{"compound": "Mn at the (21-31) twin boundary in hcp Ru", "system": "one solute atom per 0.93 nm²", "method": "PBEsol", "remark": "only its sign in r2SCAN was checked against measurements", "change in Griffith work of interfacial separation per solute atom (Rice-Wang, negative if embrittling), solute kept at the site where cleavage finds it [eV]": -0.29}
{"compound": "Cu at the coincidence interface of Ir(111) with N-terminated wurtzite AlN(000-1)", "system": "one solute atom per 0.77 nm², matched at 4:3 surface cells, rotated by 30°, AlN strained by 1% and 1%", "method": "PBEsol", "remark": "the same calculation in r2SCAN missed its lab check; an idealized interface, with no sites tried inside the AlN; the fracture surfaces are metastable; includes a transfer of charge that parted faces wouldn't have", "free-surface minus interface segregation energy per solute atom (Rice-Wang, negative = embrittling), with the solute on the AlN fracture surface [eV]": -0.09}